First-principles data

Within ωB97X-D3(BJ), gaseous W(CH3N(CH3)NH)Br4 is found to have a permanent dipole moment of 8.12 D. Within r2SCAN molecular dynamics, the recoil ejection of Al(NH3) from the surface of AlN(0001) with every top Al capped, three quarters by NH2 and one quarter by NH3 (single 23.66 eV recoil event, entire Al(NH3) fragment knocked perpendicularly away from the surface, initially held by 3 Al–N bonds with its Al atom 2.54 Å lower than the highest atom, lateral cell area 1.00 nm², 0 K) is found to have a trajectory angle to the surface normal upon detachment of the aluminum of 5 °, an E_kin,∥(Al) on clearing the surface of 0.01 eV, a kinetic energy of the substrate when Al clears the surface of 2.08 eV and a maximum atomic displacement in the slab as the Al atom clears the surface of 0.76 angstrom. O atom transfer from adsorbed MoOBr to the Si-terminated Mo5Si3(110) surface, leaving MoBr* was studied in harmonic transition-state theory on r2SCAN+rVV10//rev-vdW-DF2 (remark: the same calculation in rev-vdW-DF2 missed its lab check on barriers; the saddle has no imaginary mode on a rigid slab), where its decadic logarithm of the forward rate coefficient in s⁻¹ at 200 °C equals 8.9, its decadic logarithm of the forward rate coefficient in s⁻¹ at 300 °C equals 9.6, its decadic logarithm of the forward rate coefficient in s⁻¹ at 400 °C equals 10.1 and its log10 of the backward rate constant in site⁻¹ s⁻¹ at 300 °C and unit coverages equals 8.1. A Ga atom (bonded to 5 O; 3.06 Å from the defect) at interstitial H (charge -1; as a hydroxyl; nearest metals Ga at 2.2 Å, In at 2.6 Å, Ga at 2.8 Å, Ga at 2.8 Å and Ga at 3.1 Å) in amorphous ternary oxide containing indium and gallium in a mole ratio of 1 to 5 was studied in DFT (r2SCAN) (remark: not checked against measurements; a learned potential made the glass; metals trap two of the electrons, and in HSE06 such forms are almost never as stable as charge +1; includes a lasting rearrangement of the glass; without the cell's charged background, about 0.2 eV higher per unit of positive charge; with the core hole its sign may differ), where its Ga 1s XPS binding energy shift (initial-state approximation) referenced to the mean of all Ga sites in the defect-free film equals 0.21 eV and its initial-state Ga 1s core-level binding energy shift relative to the same atom in the defect-free structure equals 0.21 eV. Within r2SCAN with HSE06 band edges, Au on Al's site in ScAl7N8 in Cm (an ordered alloy, on the 2a site with 4 N neighbours at a mean 1.91 Å) (remark: spin-orbit coupling matters here, and is left out; less sure for a partly filled d or f shell; the carriers may be the host's own; a charge may not be stable; the host's gap may be too narrow) is found to have an E(+/2+) - E_VBM of 0.52 eV and an E_CBM - E(+/2+) of 4.82 eV. Within LAK on r2SCAN geometries, CdTe (space group F-43m) doped with 9.0×10²⁰ cm⁻³ Cl occupying 6.25% of the Te sublattice (without spin-orbit coupling, r2SCAN+rVV10 cell size and shape kept as before doping, periodically spaced neutral dopants) (remark: not checked against measurements) is found to have an rms electron–defect scattering matrix element of the dopant multiplied by supercell volume Ω, for q = 0.96 Å⁻¹ at 1.06 eV from the conduction band edge of 110 eV Å³. Si–O bond cleavage in Si(OH)2F-OSi(OH)3 (a cluster model of SiO2) by F⁻ in aqueous solution (no further explicit waters, etchant at 1 mol/L, associative path) was studied in r2SCAN-D4/SMD//B3LYP-D4 (remark: this method missed its lab check; with so few waters the separated reactants lie too high, so the etchant seems too reactive), where its ΔG(separated reactants → reactant complex) at 25 °C equals -82.6 kJ mol⁻¹, its Gibbs free energy change at 25 °C from the separated reactants to transition state 1 (Si-F bond-forming step) equals -68.1 kJ mol⁻¹, its ΔG(separated reactants → intermediate adduct) at 25 °C equals -88.5 kJ mol⁻¹, its Gibbs free energy ΔG at 25 °C of the second transition state, in which the Si–O bond breaks and H is transferred, referenced to infinitely separated reactants equals -24.0 kJ mol⁻¹ and its Gibbs free energy of the product complex relative to the separated reactants at 25 °C equals -63.3 kJ mol⁻¹. Within r2SCAN+rVV10, the reaction Co(CO)3(NO) → Co(CO)2(NO)* + CO (neutral ligand's displacement) on hydroxylated m-HfO2(-111), OH_t = 2.3 nm⁻² and OH_br = 2.3 nm⁻² (t = terminal, br = bridging) (surface supercell of 1.31 nm²) (remark: not checked against measurements; a higher saddle may lie on the way; a more strongly bound state lies off this path) is found to have an activation energy with respect to the adsorbed reactant of 1.02 eV and an overall reaction barrier, maximum energy rise from any state to a subsequent state, including product desorption of 1.16 eV.